We ran hybrid DFT (HSE06) on Y2Pt3AlSi4 (space group P-4m2) (remark: doubtful) and found that its density of states within about 0.4 eV of the Fermi level is 0.217 states/eV per atom.

We ran DFT (PBEsol) on a Ga dopant on a Pt site (GaPt) (next to 5 Se and 1 Te) in Ti2Pt2Se7Te (space group Pm, No. 6) (1 in 4) and found that its density of states within about 0.4 eV of the Fermi level is 0.472 states/eV per atom.

We ran HISS on a W dopant on a Ta site (WTa) (site 4 of 5) in Ta7Mo (space group Pmmm, No. 47) (1 in 28) and found that its density of states within about 0.4 eV of the Fermi level is 0.840 states/eV per atom.

We ran r2SCAN+SOC on a Cd dopant on a Sn site (CdSn) (site 1 of 8) in AuCuSn2 (space group P3m1, No. 156) (1 in 24) and found that its density of states within about 0.4 eV of the Fermi level is 0.329 states/eV per atom.

We ran DFT (r2SCAN) on a Pd dopant on a Cu site (PdCu) in Mg3Y3Cu2Zn (space group P31m, No. 157) (1 in 6) and found that its density of states within about 0.4 eV of the Fermi level is 0.715 states/eV per atom.

We ran hybrid DFT (HSE06) on TiAgCuAl (space group P4mm, No. 99) and found that its density of states within about 0.4 eV of the Fermi level is 0.444 states/eV per atom.

When a neutral Mo interstitial (Mo_i) in MoCoGe4 (space group Pmc2_1, No. 26) (24-atom cell) is calculated with HSEsol, the density of states within about 0.4 eV of the Fermi level is 0.266 states/eV per atom.

We ran SCAN+rVV10 on Nb4NiP (space group P4/mcc, No. 124) and found that its density of states within about 0.4 eV of the Fermi level is 0.785 states/eV per atom.